Computed values

| formula | space group | case | method | result |
|---|---|---|---|---|
| orthorhombic Ga7N3As3Sb | Imm2, #44 | +1% uniaxial deformation along [100] | PET-MAD-S 1.6 (machine-learned potential) | volume per atom 18.0 A^3/atom |
| tetragonal RuPd3Ge2Si2 | P4mm, #99 | (001) plane strained biaxially by +1.5% | PBEsol+DMFT | largest persistent d-electron local moment in the paramagnet 0.376 μ_B; instantaneous d-shell moment (maximum over sites) 1.476 μ_B; m*/m_band 1.610 |